Relaxed structures from a DFT study of these cases:
- a Ga vacancy with added 3 H near the interface of pseudomorphic Al0.25Ga0.75N on GaN(0001)
- a Ga vacancy near the interface of pseudomorphic Al0.25Ga0.75N on GaN(0001)

They can include metastable forms and reference structures, such as a clean host or a free molecule. Learned potentials proposed many of the starting structures, and made any amorphous part.

A periodic cell (Al20Ga139H3N160, charge +3, net moment 3 μB), relaxed in r2SCAN:
322
Lattice="12.7344 0 0 0 11.0283 0 0 0 25.7721" pbc="T T T"
N 0 1.84 0.717
N 3.183 1.838 0.673
N 6.367 1.84 0.718
N 9.55 1.838 0.673
N 1.59 4.594 0.718
N 4.777 4.594 0.718
N 7.957 4.594 0.717
N 11.144 4.594 0.718
N 0 7.352 0.673
N 3.183 7.354 0.718
N 6.367 7.352 0.672
N 9.55 7.354 0.717
N 1.593 10.108 0.717
N 4.774 10.108 0.718
N 7.96 10.108 0.718
N 11.14 10.108 0.718
Ga 1.597 0.922 1.338
Ga 4.771 0.922 1.338
Ga 7.965 0.922 1.339
Ga 11.138 0.922 1.338
Ga 0.001 3.676 1.349
Ga 3.184 3.67 1.338
Ga 6.368 3.676 1.35
Ga 9.551 3.67 1.338
Ga 1.587 6.436 1.338
Ga 4.781 6.436 1.338
Ga 7.954 6.436 1.339
Ga 11.148 6.436 1.338
Ga 0 9.184 1.338
Ga 3.184 9.19 1.35
Ga 6.367 9.184 1.338
Ga 9.551 9.19 1.35
N 1.592 0.921 3.296
N 4.772 0.921 3.296
N 7.959 0.921 3.297
N 11.139 0.921 3.296
N 3.182 3.675 3.296
N 6.366 3.677 3.304
N 9.549 3.675 3.296
N 12.733 3.677 3.303
N 1.588 6.435 3.296
N 4.776 6.435 3.296
N 7.956 6.435 3.296
N 11.143 6.435 3.296
N 3.182 9.191 3.303
N 6.366 9.189 3.296
N 9.549 9.191 3.303
N 12.733 9.189 3.296
Ga 3.18 1.839 3.935
Ga 6.364 1.838 3.932
Ga 9.547 1.839 3.935
Ga 12.731 1.838 3.932
Ga 1.589 4.596 3.932
Ga 4.771 4.596 3.932
Ga 7.957 4.597 3.933
Ga 11.138 4.596 3.932
Ga 3.18 7.352 3.932
Ga 6.364 7.353 3.936
Ga 9.547 7.352 3.933
Ga 12.731 7.353 3.935
Ga 1.588 10.111 3.931
Ga 4.773 10.111 3.932
Ga 7.955 10.11 3.933
Ga 11.14 10.111 3.932
N 0 1.838 5.886
N 3.184 1.839 5.888
N 6.367 1.839 5.887
N 9.551 1.839 5.889
N 1.592 4.596 5.886
N 4.776 4.596 5.887
N 7.96 4.596 5.888
N 11.142 4.596 5.887
N 0 7.353 5.888
N 3.184 7.352 5.887
N 6.368 7.353 5.89
N 9.551 7.352 5.888
N 1.592 10.11 5.886
N 4.776 10.11 5.887
N 7.959 10.11 5.888
N 11.143 10.11 5.887
Ga 1.593 0.919 6.524
Ga 4.777 0.919 6.525
Ga 7.96 0.919 6.525
Ga 11.145 0.919 6.525
Ga 0.002 3.676 6.524
Ga 3.185 3.677 6.524
Ga 6.369 3.677 6.526
Ga 9.552 3.677 6.526
Ga 1.594 6.433 6.524
Ga 4.777 6.434 6.526
Ga 7.961 6.433 6.527
Ga 11.143 6.433 6.526
Ga 0.002 9.191 6.524
Ga 3.185 9.191 6.524
Ga 6.369 9.191 6.526
Ga 9.553 9.19 6.526
N 1.591 0.92 8.476
N 4.775 0.92 8.476
N 7.958 0.92 8.476
N 11.143 0.92 8.476
N 0 3.677 8.478
N 3.183 3.677 8.476
N 6.367 3.677 8.481
N 9.55 3.678 8.479
N 1.591 6.434 8.476
N 4.775 6.434 8.478
N 7.959 6.434 8.481
N 11.141 6.434 8.478
N 0 9.192 8.476
N 3.183 9.192 8.477
N 6.367 9.191 8.479
N 9.551 9.191 8.48
Ga 3.181 1.839 9.114
Ga 6.365 1.837 9.116
Ga 9.549 1.838 9.114
Ga 12.733 1.838 9.116
Ga 1.591 4.596 9.116
Ga 4.772 4.596 9.116
Ga 7.958 4.597 9.12
Ga 11.141 4.596 9.116
Ga -0.001 7.354 9.113
Ga 3.181 7.353 9.115
Ga 6.366 7.353 9.117
Ga 9.549 7.352 9.12
Ga 1.589 10.111 9.116
Ga 4.774 10.111 9.115
Ga 7.957 10.112 9.116
Ga 11.143 10.111 9.116
N 0.001 1.837 11.068
N 3.183 1.839 11.064
N 6.367 1.835 11.069
N 9.552 1.838 11.064
N 1.595 4.597 11.068
N 4.772 4.596 11.069
N 7.962 4.597 11.077
N 11.142 4.596 11.069
N 0.002 7.354 11.063
N 3.183 7.351 11.067
N 6.368 7.353 11.072
N 9.551 7.351 11.076
N 1.59 10.112 11.068
N 4.776 10.112 11.068
N 7.958 10.113 11.069
N 11.147 10.112 11.068
Ga 1.594 0.92 11.709
Ga 4.772 0.921 11.708
Ga 7.961 0.921 11.709
Ga 11.144 0.921 11.708
Ga 0.002 3.676 11.698
Ga 3.183 3.674 11.709
Ga 6.364 3.674 11.696
Ga 9.556 3.672 11.706
Ga 1.591 6.434 11.707
Ga 4.772 6.433 11.704
Ga 7.959 6.435 11.71
Ga 11.15 6.433 11.706
Ga 0.002 9.19 11.709
Ga 3.183 9.191 11.697
Ga 6.367 9.195 11.704
Ga 9.553 9.196 11.695
N 0.001 3.677 13.645
N 6.364 3.674 13.645
N 3.182 9.191 13.644
N 9.552 9.195 13.644
N 1.622 0.938 13.667
N 4.742 0.938 13.666
N 7.99 0.937 13.669
N 11.115 0.938 13.665
N 3.183 3.642 13.668
N 9.553 3.638 13.668
N 1.561 6.45 13.664
N 4.801 6.45 13.664
N 7.928 6.451 13.692
N 11.177 6.451 13.667
N 0.001 9.155 13.667
N 6.365 9.161 13.664
Al 6.355 7.359 14.233
Ga 0.002 1.839 14.284
Al 3.181 1.839 14.271
Ga 6.364 1.832 14.282
Al 9.554 1.832 14.269
Ga 1.592 4.596 14.284
Ga 4.772 4.594 14.282
Ga 7.959 4.586 14.252
Ga 11.146 4.594 14.281
Al 0.006 7.354 14.268
Ga 3.178 7.354 14.28
Ga 9.559 7.357 14.251
Ga 1.591 10.112 14.285
Ga 4.769 10.114 14.28
Ga 7.959 10.111 14.282
Ga 11.149 10.114 14.281
N 6.261 7.413 16.143
N 3.179 1.841 16.166
N 9.558 1.821 16.165
N 0.004 1.878 16.241
N 6.358 1.854 16.24
N 7.927 4.442 16.22
N 1.561 4.581 16.241
N 4.803 4.576 16.244
N 11.176 4.576 16.243
N 0.014 7.357 16.163
N 3.174 7.391 16.238
N 9.666 7.454 16.219
N 1.623 10.095 16.242
N 4.732 10.097 16.239
N 7.99 10.091 16.244
N 11.127 10.102 16.239
H 7.069 6.949 16.541
H 7.946 5.381 16.606
H 8.862 6.967 16.603
Ga 1.597 0.923 16.849
Ga 4.753 0.92 16.848
Ga 11.152 0.923 16.849
Al 0.009 3.673 16.845
Ga 3.172 3.665 16.85
Ga 1.588 6.437 16.848
Ga 0.008 9.186 16.85
Al 3.176 9.192 16.845
Ga 7.964 0.925 16.851
Al 6.321 3.631 16.858
Ga 9.596 3.625 16.86
Ga 4.727 6.419 16.862
Ga 11.208 6.421 16.86
Ga 6.352 9.239 16.862
Al 9.569 9.249 16.857
N 0 3.677 18.737
N 6.36 3.669 18.74
N 3.181 9.19 18.738
N 9.553 9.198 18.74
N 1.624 0.939 18.806
N 4.738 0.939 18.806
N 7.991 0.937 18.808
N 11.113 0.938 18.806
N 3.182 3.639 18.807
N 9.557 3.63 18.807
N 11.185 6.449 18.807
N 1.559 6.45 18.805
N 4.798 6.45 18.806
N 0.001 9.151 18.807
N 6.362 9.161 18.806
N 7.929 6.449 19.029
Ga 0.003 1.846 19.415
Al 3.18 1.839 19.413
Ga 6.362 1.832 19.419
Al 9.555 1.826 19.417
Ga 7.954 4.537 19.425
Ga 1.585 4.591 19.415
Ga 4.775 4.589 19.422
Ga 11.154 4.588 19.421
Al 0.01 7.354 19.417
Ga 3.171 7.362 19.418
Al 6.313 7.382 19.428
Ga 9.598 7.384 19.424
Ga 1.596 10.109 19.414
Ga 4.756 10.114 19.418
Ga 7.964 10.108 19.422
Ga 11.148 10.113 19.419
N 3.183 1.838 21.303
N 9.551 1.836 21.304
N 0.001 7.352 21.305
N 6.361 7.355 21.311
N 0 1.876 21.372
N 6.366 1.873 21.373
N 1.558 4.576 21.372
N 4.807 4.575 21.374
N 7.926 4.568 21.379
N 11.175 4.575 21.374
N 3.183 7.389 21.373
N 9.556 7.392 21.378
N 1.624 10.09 21.372
N 4.741 10.09 21.373
N 7.991 10.09 21.374
N 11.111 10.091 21.373
Ga 1.597 0.922 21.976
Ga 4.765 0.922 21.979
Ga 7.965 0.924 21.979
Ga 11.139 0.923 21.978
Al 0.001 3.674 21.978
Ga 3.18 3.667 21.977
Al 6.36 3.67 21.982
Ga 9.557 3.663 21.982
Ga 1.585 6.435 21.978
Ga 4.772 6.431 21.983
Ga 7.952 6.435 21.977
Ga 11.156 6.433 21.982
Ga 0.001 9.183 21.977
Al 3.181 9.19 21.978
Ga 6.366 9.192 21.982
Al 9.552 9.197 21.981
N 1.625 0.938 23.934
N 4.74 0.938 23.935
N 7.992 0.938 23.935
N 11.107 0.938 23.935
N 3.182 3.636 23.935
N 9.55 3.636 23.936
N -0.001 3.676 23.872
N 6.366 3.675 23.873
N 1.557 6.452 23.935
N 4.808 6.452 23.936
N 7.924 6.452 23.931
N 11.176 6.452 23.936
N -0.001 9.15 23.935
N 3.182 9.19 23.872
N 6.366 9.15 23.936
N 9.55 9.19 23.873
Ga -0.001 1.841 24.533
Al 3.182 1.837 24.542
Ga 6.366 1.84 24.535
Al 9.55 1.836 24.544
Ga 1.587 4.592 24.533
Ga 4.777 4.591 24.535
Ga 7.954 4.592 24.534
Ga 11.146 4.592 24.535
Al 0 7.352 24.543
Ga 3.181 7.356 24.534
Al 6.366 7.351 24.543
Ga 9.549 7.355 24.534
Ga 1.594 10.107 24.533
Ga 4.769 10.107 24.534
Ga 7.962 10.107 24.535
Ga 11.139 10.107 24.534

A periodic cell (Al20Ga139H3N160, charge +3, net moment 3 μB), relaxed in r2SCAN:
322
Lattice="12.7344 0 0 0 11.0283 0 0 0 25.7721" pbc="T T T"
N 0.003 1.84 0.715
N 3.187 1.838 0.67
N 6.37 1.84 0.717
N 9.554 1.838 0.673
N 1.593 4.594 0.715
N 4.78 4.594 0.717
N 7.96 4.595 0.717
N 11.146 4.594 0.717
N 0.003 7.351 0.672
N 3.187 7.353 0.716
N 6.371 7.351 0.672
N 9.553 7.353 0.717
N 1.596 10.108 0.714
N 4.777 10.107 0.716
N 7.963 10.107 0.718
N 11.143 10.108 0.716
Ga 1.602 0.921 1.337
Ga 4.774 0.921 1.338
Ga 7.969 0.922 1.339
Ga 11.143 0.921 1.338
Ga 0.005 3.675 1.349
Ga 3.188 3.669 1.337
Ga 9.555 3.67 1.34
Ga 1.591 6.435 1.338
Ga 4.785 6.436 1.339
Ga 7.958 6.436 1.341
Ga 11.152 6.436 1.34
Ga 0.005 9.184 1.337
Ga 3.188 9.19 1.349
Ga 6.371 9.183 1.34
Ga 6.372 3.676 1.351
Ga 9.556 9.189 1.351
N 1.593 0.921 3.291
N 4.773 0.921 3.293
N 7.961 0.92 3.294
N 11.141 0.921 3.293
N -0.001 3.677 3.3
N 3.184 3.675 3.292
N 6.368 3.678 3.303
N 9.55 3.675 3.296
N 1.59 6.435 3.292
N 4.778 6.436 3.296
N 7.957 6.435 3.299
N 11.143 6.435 3.296
N 0 9.189 3.292
N 3.183 9.191 3.299
N 6.367 9.188 3.296
N 9.551 9.19 3.304
Ga 3.18 1.839 3.932
Ga 6.364 1.837 3.929
Ga 9.549 1.838 3.933
Ga 12.732 1.838 3.929
Ga 1.59 4.597 3.929
Ga 4.771 4.596 3.929
Ga 7.958 4.597 3.934
Ga 11.14 4.596 3.93
Ga 3.18 7.353 3.929
Ga 6.365 7.353 3.937
Ga 9.548 7.352 3.934
Ga 12.732 7.354 3.932
Ga 1.588 10.112 3.928
Ga 4.773 10.111 3.929
Ga 7.956 10.111 3.93
Ga 11.142 10.111 3.929
N 0 1.839 5.882
N 3.182 1.839 5.883
N 6.366 1.838 5.883
N 9.551 1.839 5.885
N 1.591 4.596 5.881
N 4.773 4.596 5.884
N 7.959 4.598 5.894
N 11.143 4.596 5.885
N 0 7.354 5.884
N 3.182 7.353 5.882
N 6.368 7.353 5.895
N 9.549 7.352 5.894
N 1.59 10.111 5.881
N 4.774 10.111 5.883
N 7.958 10.112 5.885
N 11.143 10.111 5.883
Ga 1.592 0.919 6.519
Ga 4.774 0.921 6.516
Ga 7.96 0.922 6.517
Ga 11.146 0.92 6.519
Ga 0.003 3.676 6.518
Ga 3.181 3.676 6.517
Ga 6.364 3.674 6.514
Ga 9.556 3.675 6.516
Ga 1.592 6.433 6.517
Ga 4.771 6.433 6.515
Ga 7.96 6.434 6.525
Ga 11.148 6.432 6.516
Ga 0.002 9.192 6.518
Ga 3.182 9.192 6.516
Ga 6.366 9.197 6.515
Ga 9.554 9.196 6.515
N 1.589 0.921 8.471
N 4.771 0.923 8.47
N 7.958 0.923 8.471
N 11.144 0.922 8.472
N -0.001 3.677 8.474
N 3.179 3.677 8.469
N 6.362 3.673 8.475
N 9.554 3.674 8.475
N 1.588 6.433 8.47
N 4.767 6.433 8.474
N 7.957 6.435 8.506
N 11.146 6.433 8.475
N 0 9.192 8.472
N 3.179 9.193 8.47
N 6.363 9.199 8.474
N 9.552 9.198 8.476
Ga 0.001 1.839 9.108
Ga 3.177 1.841 9.104
Ga 6.362 1.831 9.105
Ga 9.552 1.833 9.104
Ga 1.59 4.597 9.107
Ga 4.765 4.592 9.101
Ga 7.958 4.571 9.079
Ga 11.146 4.594 9.106
Ga 0.005 7.357 9.104
Ga 3.171 7.357 9.101
Ga 6.341 7.368 9.075
Ga 9.572 7.367 9.079
Ga 1.588 10.114 9.108
Ga 4.763 10.118 9.101
Ga 7.958 10.118 9.101
Ga 11.15 10.117 9.106
N 0 1.839 11.064
N 3.178 1.841 11.057
N 6.365 1.833 11.063
N 9.55 1.838 11.059
N 1.591 4.599 11.063
N 4.767 4.592 11.057
N 7.958 4.584 11.082
N 11.141 4.598 11.065
N 3.174 7.356 11.055
N 6.35 7.363 11.077
N 9.56 7.36 11.082
N 12.732 7.357 11.058
N 1.587 10.113 11.064
N 4.768 10.116 11.056
N 7.959 10.119 11.058
N 11.147 10.114 11.063
Ga 7.954 6.437 11.413
Ga 1.591 0.921 11.703
Ga 4.763 0.924 11.697
Ga 7.96 0.928 11.703
Ga 11.147 0.923 11.7
Ga 0.005 3.674 11.693
Ga 3.173 3.671 11.702
Ga 6.341 3.663 11.686
Ga 9.571 3.663 11.698
Ga 1.586 6.434 11.698
Ga 4.741 6.42 11.681
Ga 11.165 6.425 11.698
Ga 0.003 9.192 11.703
Ga 3.177 9.194 11.689
Ga 6.362 9.227 11.682
Ga 9.553 9.22 11.687
N 6.349 3.662 13.633
N 12.732 3.68 13.641
N 4.768 6.439 13.633
N 3.18 9.189 13.639
N 6.357 9.195 13.634
N 9.556 9.214 13.634
N 1.621 0.938 13.663
N 4.733 0.943 13.657
N 7.99 0.94 13.666
N 11.119 0.942 13.659
N 3.179 3.642 13.663
N 9.562 3.631 13.66
N 1.556 6.447 13.658
N 11.187 6.448 13.66
N 0.001 9.155 13.664
N 7.91 6.462 14.011
Al 6.241 7.425 14.192
Ga 0.006 1.843 14.283
Al 3.175 1.841 14.269
Ga 6.353 1.816 14.282
Al 9.562 1.821 14.271
Ga 7.955 4.478 14.261
Ga 1.59 4.595 14.282
Ga 4.761 4.591 14.283
Ga 11.152 4.592 14.289
Al 0.019 7.358 14.269
Ga 3.158 7.355 14.277
Ga 9.651 7.416 14.262
Ga 1.592 10.115 14.283
Ga 4.754 10.129 14.277
Ga 7.957 10.118 14.284
Ga 11.164 10.13 14.283
H 7.85 6.497 15.039
N 6.128 7.49 16.086
N 3.182 1.836 16.163
N 6.358 1.847 16.236
N 9.56 1.826 16.164
N 0.008 1.88 16.238
N 7.917 4.426 16.232
N 1.561 4.578 16.238
N 4.805 4.567 16.239
N 11.174 4.58 16.244
N 0.016 7.356 16.162
N 3.176 7.385 16.234
N 9.678 7.473 16.232
N 1.63 10.092 16.238
N 4.74 10.095 16.234
N 8 10.093 16.24
N 11.136 10.11 16.236
H 7.889 5.372 16.614
H 8.846 7.024 16.616
Al 0.011 3.673 16.849
Al 3.183 9.187 16.847
Ga 1.599 0.921 16.852
Ga 4.755 0.92 16.856
Ga 7.968 0.929 16.856
Ga 11.158 0.93 16.855
Al 6.314 3.617 16.87
Ga 9.597 3.627 16.876
Ga 3.17 3.66 16.854
Ga 1.587 6.429 16.856
Ga 4.738 6.399 16.88
Ga 11.211 6.421 16.875
Ga 0.015 9.188 16.854
Ga 6.377 9.239 16.88
Al 9.582 9.265 16.87
N 0.002 3.677 18.737
N 6.36 3.665 18.745
N 3.188 9.187 18.735
N 9.559 9.202 18.745
N 1.627 0.937 18.804
N 4.741 0.937 18.806
N 7.995 0.937 18.807
N 11.117 0.939 18.806
N 3.185 3.637 18.805
N 9.561 3.63 18.813
N 1.562 6.449 18.806
N 4.802 6.445 18.812
N 11.189 6.449 18.813
N 0.005 9.151 18.806
N 6.37 9.163 18.812
N 7.936 6.447 19.029
Ga 0.007 1.846 19.419
Al 3.182 1.837 19.417
Ga 6.365 1.829 19.428
Al 9.559 1.826 19.424
Ga 7.955 4.537 19.43
Ga 1.588 4.59 19.421
Ga 4.776 4.584 19.432
Ga 11.159 4.587 19.43
Al 0.015 7.356 19.423
Ga 3.175 7.361 19.424
Al 6.322 7.379 19.424
Ga 9.6 7.385 19.43
Ga 1.602 10.108 19.417
Ga 4.76 10.112 19.424
Ga 7.971 10.111 19.433
Ga 11.155 10.115 19.426
N 3.187 1.837 21.302
N 9.555 1.835 21.306
N 0.006 7.352 21.305
N 6.366 7.354 21.307
N 0.004 1.876 21.372
N 6.37 1.871 21.376
N 1.562 4.575 21.372
N 4.81 4.573 21.378
N 7.93 4.567 21.381
N 11.179 4.575 21.377
N 3.187 7.388 21.373
N 9.561 7.392 21.381
N 1.629 10.089 21.37
N 4.746 10.089 21.373
N 7.996 10.091 21.378
N 11.116 10.091 21.375
Ga 1.602 0.921 21.978
Ga 4.768 0.922 21.982
Ga 7.97 0.924 21.985
Ga 11.143 0.923 21.982
Al 0.006 3.673 21.982
Ga 3.183 3.664 21.982
Al 6.364 3.669 21.986
Ga 9.561 3.662 21.986
Ga 1.589 6.434 21.982
Ga 4.778 6.431 21.984
Ga 7.956 6.436 21.98
Ga 11.161 6.433 21.986
Ga 0.007 9.183 21.981
Al 3.186 9.189 21.981
Ga 6.371 9.19 21.985
Al 9.558 9.197 21.986
N 1.628 0.938 23.933
N 4.743 0.938 23.935
N 7.996 0.938 23.937
N 11.11 0.938 23.935
N 3.185 3.635 23.935
N 9.553 3.635 23.937
N 0.002 3.676 23.872
N 6.369 3.675 23.874
N 1.56 6.452 23.935
N 4.812 6.452 23.935
N 7.927 6.452 23.932
N 11.179 6.452 23.937
N 0.003 9.15 23.934
N 6.37 9.149 23.935
N 3.186 9.189 23.871
N 9.553 9.19 23.874
Ga 0.003 1.841 24.534
Al 3.185 1.837 24.543
Ga 6.368 1.84 24.537
Al 9.553 1.837 24.546
Ga 1.59 4.592 24.535
Ga 4.78 4.591 24.536
Ga 7.957 4.593 24.536
Ga 11.149 4.592 24.537
Al 0.003 7.352 24.544
Ga 3.185 7.356 24.535
Al 6.369 7.351 24.544
Ga 9.553 7.356 24.536
Ga 1.598 10.107 24.533
Ga 4.772 10.107 24.535
Ga 7.965 10.106 24.537
Ga 11.143 10.107 24.535

A periodic cell (Al20Ga139H3N160, charge +3, net moment 3 μB), relaxed in r2SCAN:
322
Lattice="12.7344 0 0 0 11.0283 0 0 0 25.7721" pbc="T T T"
N 0.003 1.839 0.72
N 3.186 1.838 0.681
N 6.371 1.839 0.726
N 9.556 1.837 0.683
N 1.592 4.593 0.72
N 4.78 4.593 0.721
N 7.959 4.592 0.718
N 11.146 4.593 0.719
N 6.371 7.35 0.675
N 0.002 7.35 0.674
N 3.186 7.352 0.721
N 9.552 7.35 0.718
N 1.596 10.107 0.72
N 4.777 10.105 0.727
N 7.963 10.104 0.729
N 11.143 10.106 0.721
Ga 1.599 0.92 1.345
Ga 4.773 0.92 1.348
Ga 7.97 0.92 1.349
Ga 11.143 0.919 1.347
Ga 3.186 3.671 1.346
Ga 9.554 3.67 1.347
Ga 1.589 6.435 1.344
Ga 4.784 6.435 1.345
Ga 7.957 6.433 1.346
Ga 11.151 6.434 1.344
Ga 0.004 9.182 1.344
Ga 0.003 3.675 1.355
Ga 6.371 3.676 1.359
Ga 3.186 9.188 1.358
Ga 6.371 9.179 1.351
Ga 9.557 9.185 1.359
N 1.594 0.921 3.298
N 4.774 0.921 3.301
N 7.962 0.92 3.302
N 11.141 0.92 3.3
N -0.001 3.677 3.305
N 3.185 3.676 3.299
N 6.368 3.678 3.309
N 9.55 3.676 3.302
N 1.59 6.436 3.298
N 4.779 6.436 3.3
N 7.957 6.434 3.302
N 11.144 6.435 3.299
N 0 9.189 3.298
N 3.184 9.191 3.307
N 6.368 9.187 3.304
N 9.552 9.189 3.309
Ga 3.181 1.84 3.939
Ga 6.365 1.838 3.937
Ga 9.55 1.839 3.94
Ga 12.733 1.838 3.936
Ga 1.59 4.597 3.935
Ga 4.773 4.598 3.938
Ga 7.958 4.598 3.941
Ga 11.14 4.597 3.938
Ga 3.181 7.352 3.937
Ga 6.366 7.352 3.945
Ga 9.549 7.351 3.94
Ga 12.732 7.354 3.939
Ga 1.588 10.111 3.936
Ga 4.774 10.111 3.938
Ga 7.957 10.109 3.939
Ga 11.142 10.11 3.938
N 0.001 1.84 5.887
N 3.184 1.841 5.888
N 6.368 1.841 5.889
N 9.553 1.841 5.891
N 1.593 4.598 5.886
N 4.777 4.599 5.892
N 7.961 4.599 5.896
N 11.143 4.599 5.891
N 0 7.355 5.89
N 3.185 7.354 5.889
N 6.37 7.354 5.898
N 9.55 7.353 5.896
N 1.592 10.113 5.886
N 4.778 10.112 5.89
N 7.96 10.111 5.893
N 11.143 10.111 5.89
Ga 1.594 0.921 6.525
Ga 4.777 0.922 6.524
Ga 7.962 0.922 6.524
Ga 11.148 0.921 6.525
Ga 0.004 3.678 6.524
Ga 3.185 3.678 6.524
Ga 6.369 3.678 6.526
Ga 9.556 3.678 6.527
Ga 1.594 6.435 6.523
Ga 4.777 6.436 6.528
Ga 7.963 6.436 6.533
Ga 11.146 6.436 6.528
Ga 0.004 9.194 6.526
Ga 3.185 9.194 6.524
Ga 6.37 9.194 6.529
Ga 9.555 9.193 6.529
N 1.592 0.924 8.476
N 4.774 0.925 8.475
N 7.959 0.923 8.475
N 11.146 0.922 8.476
N 0.001 3.68 8.476
N 3.182 3.681 8.474
N 6.367 3.679 8.484
N 9.553 3.679 8.483
N 1.59 6.437 8.474
N 4.775 6.441 8.484
N 7.959 6.437 8.499
N 11.141 6.44 8.484
N 0.002 9.196 8.477
N 3.181 9.198 8.476
N 6.367 9.196 8.486
N 9.553 9.193 8.488
Ga 0.001 1.842 9.114
Ga 3.181 1.843 9.11
Ga 6.365 1.836 9.11
Ga 9.553 1.836 9.107
Ga 1.591 4.601 9.111
Ga 4.768 4.598 9.107
Ga 7.96 4.589 9.105
Ga 11.147 4.6 9.109
Ga 0.003 7.36 9.11
Ga 3.175 7.361 9.107
Ga 6.36 7.362 9.108
Ga 9.557 7.36 9.114
Ga 1.589 10.118 9.115
Ga 4.769 10.119 9.109
Ga 7.959 10.119 9.112
Ga 11.149 10.117 9.114
N 0.003 1.843 11.068
N 3.183 1.845 11.061
N 6.367 1.836 11.065
N 9.555 1.836 11.057
N 1.593 4.606 11.064
N 4.767 4.602 11.06
N 7.963 4.593 11.09
N 11.148 4.604 11.062
N 0 7.363 11.062
N 3.175 7.365 11.059
N 6.369 7.362 11.095
N 9.547 7.354 11.105
N 1.589 10.12 11.069
N 4.771 10.121 11.063
N 7.961 10.124 11.067
N 11.149 10.116 11.068
Ga 7.954 6.427 11.592
Ga 1.594 0.928 11.708
Ga 4.768 0.93 11.703
Ga 7.963 0.934 11.709
Ga 11.15 0.926 11.704
Ga 0.007 3.681 11.695
Ga 3.175 3.678 11.7
Ga 6.347 3.67 11.679
Ga 9.578 3.664 11.686
Ga 1.588 6.441 11.701
Ga 4.75 6.436 11.682
Ga 11.163 6.433 11.703
Ga 0.004 9.197 11.708
Ga 3.179 9.202 11.694
Ga 6.365 9.227 11.69
Ga 9.554 9.218 11.694
N 9.595 3.62 13.634
N 0.005 3.687 13.642
N 6.341 3.672 13.621
N 4.775 6.467 13.631
N 3.182 9.205 13.645
N 6.359 9.214 13.644
N 9.559 9.229 13.641
N 1.626 0.95 13.668
N 11.128 0.944 13.664
N 4.737 0.955 13.667
N 7.992 0.957 13.674
N 3.177 3.651 13.659
N 1.559 6.457 13.66
N 11.19 6.458 13.661
N 0.005 9.163 13.668
N 7.92 6.492 13.869
Al 6.262 7.44 14.202
Ga 6.354 1.835 14.285
Al 9.575 1.827 14.275
Ga 0.01 1.852 14.285
Al 3.179 1.855 14.272
Ga 7.983 4.42 14.265
Ga 1.591 4.605 14.283
Ga 4.754 4.618 14.253
Ga 11.158 4.601 14.289
Al 0.018 7.365 14.27
Ga 3.16 7.369 14.277
Ga 9.644 7.424 14.265
Ga 1.592 10.126 14.284
Ga 4.758 10.14 14.283
Ga 7.961 10.133 14.287
Ga 11.166 10.134 14.287
H 7.852 6.306 14.896
N 6.154 7.496 16.084
N 9.568 1.845 16.171
N 0.011 1.884 16.242
N 3.19 1.852 16.174
N 7.959 4.533 16.156
N 1.562 4.587 16.241
N 4.782 4.614 16.201
N 11.185 4.586 16.24
N 0.011 7.367 16.164
N 3.165 7.408 16.234
N 9.647 7.455 16.223
N 1.625 10.109 16.241
N 4.745 10.119 16.247
N 7.998 10.118 16.248
N 11.127 10.109 16.243
N 6.361 1.915 16.257
H 8.838 6.913 16.54
Al 6.391 3.785 16.713
Ga 4.776 0.951 16.84
Ga 7.97 0.963 16.831
Al 0.005 3.68 16.843
Ga 3.181 3.684 16.839
Ga 9.539 3.707 16.831
Ga 1.583 6.442 16.848
Al 3.179 9.207 16.838
Ga 1.603 0.935 16.85
Ga 11.153 0.939 16.851
Ga 4.743 6.439 16.852
Ga 11.195 6.427 16.856
Ga 0.011 9.195 16.85
Ga 6.382 9.24 16.869
Al 9.568 9.245 16.856
H 5.846 2.93 18.603
N 6.299 3.846 18.634
N -0.001 3.676 18.736
N 3.171 9.204 18.731
N 9.574 9.177 18.738
N 4.764 0.944 18.821
N 8.031 0.902 18.806
N 11.126 0.935 18.809
N 1.642 0.95 18.809
N 9.551 3.621 18.796
N 3.192 3.651 18.804
N 11.187 6.443 18.804
N 1.555 6.454 18.804
N 4.777 6.503 18.798
N 0.008 9.153 18.807
N 6.373 9.169 18.815
N 7.919 6.431 19.027
Ga 0.012 1.849 19.418
Al 9.582 1.831 19.421
Al 3.186 1.855 19.43
Ga 7.983 4.54 19.42
Ga 1.575 4.595 19.415
Ga 11.152 4.584 19.416
Ga 4.705 4.69 19.442
Al 0.005 7.355 19.418
Ga 3.149 7.384 19.421
Al 6.323 7.379 19.417
Ga 9.594 7.356 19.418
Ga 8.009 10.047 19.432
Ga 1.591 10.122 19.42
Ga 4.741 10.073 19.425
Ga 11.159 10.109 19.424
Ga 6.428 1.457 19.601
N 3.191 1.84 21.312
N 9.557 1.83 21.307
N 0.001 7.35 21.303
N 6.361 7.354 21.304
N 6.378 1.842 21.429
N 0.006 1.875 21.372
N 1.56 4.575 21.37
N 4.808 4.579 21.372
N 7.92 4.551 21.367
N 11.174 4.57 21.37
N 3.181 7.391 21.373
N 9.556 7.383 21.375
N 1.627 10.092 21.374
N 4.743 10.088 21.376
N 7.999 10.085 21.381
N 11.114 10.086 21.375
Ga 1.597 0.922 21.986
Ga 4.737 0.906 22.026
Ga 8.014 0.902 22.037
Ga 11.151 0.918 21.986
Al 0.002 3.674 21.982
Ga 3.177 3.67 21.99
Al 6.361 3.674 21.985
Ga 9.56 3.659 21.989
Ga 1.583 6.435 21.984
Ga 4.775 6.442 21.994
Ga 7.951 6.428 21.973
Ga 11.157 6.428 21.984
Ga 0.005 9.179 21.984
Al 3.178 9.187 21.989
Ga 6.37 9.182 21.994
Al 9.563 9.182 21.991
N 1.629 0.938 23.938
N 11.111 0.936 23.938
N 3.185 3.634 23.939
N 9.551 3.631 23.938
N 0.001 3.674 23.872
N 6.365 3.668 23.87
N 7.924 6.446 23.927
N 11.179 6.449 23.935
N 1.558 6.451 23.936
N 4.81 6.451 23.939
N 0.002 9.148 23.936
N 6.369 9.147 23.941
N 3.186 9.188 23.877
N 9.553 9.184 23.877
N 4.74 0.933 23.958
N 8.002 0.931 23.964
Ga 0.003 1.841 24.541
Ga 1.587 4.592 24.541
Ga 4.779 4.59 24.544
Ga 7.956 4.588 24.54
Ga 11.149 4.59 24.541
Al 6.37 7.346 24.55
Ga 9.552 7.349 24.539
Al 0.001 7.35 24.548
Ga 3.181 7.354 24.543
Ga 1.596 10.106 24.541
Ga 11.143 10.104 24.542
Al 3.179 1.839 24.559
Ga 6.369 1.839 24.552
Al 9.561 1.837 24.562
Ga 4.771 10.097 24.553
Ga 7.968 10.094 24.555
